tetragonal Cd2SnGeP4 [I-4, No. 82], at 300 kelvin
functional: r²SCAN
lattice thermal conductivity (kL): 14 W/(m·K)
κ_lat without phonon-isotope scattering: 14 W/(m·K)
phonon thermal conductivity κph in grains of size 100 nm: 4.5 W/(m·K)
thermal diffusivity of the lattice: 8.8 mm²/s
volumetric specific heat at constant volume: 1.56 MJ/(m³ K)
heat-capacity-weighted relative anharmonic linewidth (% of phonon frequency): 0.57

Hf2ZrGeO8 [I-42m]
functional: r²SCAN
average frequency weighted by the Hf partial VDOS: 156 cm-1
average frequency weighted by the Zr partial VDOS: 229 cm-1
average frequency weighted by the Ge partial VDOS: 295 cm-1
average frequency weighted by the O partial VDOS: 478 cm-1

pyrargyrite (silver orthothioantimonite)
functional: r²SCAN
electronic dielectric constant: 7.90
refractive index (RI): 2.81
birefringence Δn: 0.190
reflectance in the transparent region below the gap: 0.226
αel: 26.6 Å³ per formula unit
wavenumber of the highest-lying longitudinal polar phonon: 330 cm-1
expt.: refractive index 3.1 (pyrargyrite, at 589 nm), size of the birefringence 0.2 (pyrargyrite, single crystal, at 589 nm)

InGaAlSb3 [Imm2]
functional: r²SCAN with spin–orbit coupling
remark: The undoped crystal's own electrons and holes change the coefficient by 10 μV/K or more up to 10¹⁸ per cm³ at 600 K and up to 10¹⁹ at 900 K, and the second set's often at heavier doping and lower temperature too. Those values, of which some even have their sign reversed, hang on the gap, and on giving electrons and holes the same relaxation time. r2SCAN usually makes a gap too narrow. HSE06 gives these bands a gap of 0.72 eV
undoped electrical conductivity over relaxation time along the a axis at 300 K: 0.00012 ×10¹⁸ per Ω m s
undoped electrical conductivity over relaxation time along the a axis at 600 K: 0.030 ×10¹⁸ per Ω m s
undoped electrical conductivity over relaxation time along the a axis at 900 K: 0.30 ×10¹⁸ per Ω m s
conductivity-to-relaxation-time ratio (undoped, b direction, 300 K): 0.00012 ×10¹⁸ per Ω m s
conductivity-to-relaxation-time ratio (undoped, b direction, 600 K): 0.027 ×10¹⁸ per Ω m s
conductivity-to-relaxation-time ratio (undoped, b direction, 900 K): 0.25 ×10¹⁸ per Ω m s

hexagonal CaIn2P2 [P6_3/mmc, No. 194]
functional: r²SCAN
fixed-lattice el-ph contribution to dE_g/dT at 300 K: -0.17 meV/K
band gap ZPR at fixed lattice parameters: -47 meV
fixed-lattice el-ph ΔEg(300 K) including ZPR: -80 meV

monoclinic Li2SeO4·H2O [P2_1, No. 4]
functional: r²SCAN
wavenumber of the highest-lying longitudinal polar phonon: 3676 cm-1

triclinic NaSrP3O9 [P-1, No. 2], at 300 kelvin
functional: r²SCAN
cubic anharmonicity of the forces at classical thermal amplitudes as a percentage of the harmonic term: 13
4ph percentage of the scattering rate of heat-carrying modes: 21
tunnelling contribution as a percentage of thermal conductivity: 24

orthorhombic ScGaS3 [Pnma, No. 62]
functional: r²SCAN
one-dimensional rms displacement of Sc atoms at 0 K: 0.049 angstrom
one-dimensional rms displacement of Ga atoms at 0 K: 0.045 angstrom
one-dimensional rms displacement of S atoms at 0 K: 0.052 angstrom